Calculations on trigonal Mg2Al2Se3S2 [P-3m1, #164] with an optimally tuned hybrid (PBE-based, with a spin-orbit correction) yield a calculated difference between the minimum direct gap and the fundamental gap with the optimally tuned hybrid functional of 0.00 eV.

Calculations on tetragonal TbScTe [P4/nmm, #129] with r2SCAN+rVV10 yield a D_calc of 7.37 g/cm3, a decomposition energy (negative if stable) of -2 meV per atom and a DOS at E_F of 0.46 per eV per atom.